Crystal  Symmetry  Case  Theory  Remark  Energy per atom referenced to the C2/m atomic arrangement [meV per atom]
SeTeW  Cm  -  MACE-MPA-0 (machine-learned potential)  doubtful: it includes the strain energy of another functional's geometry  20.80
Cu2O4SnZn  P-1  P-1 order  DFT (PBEsol)  -  -1.209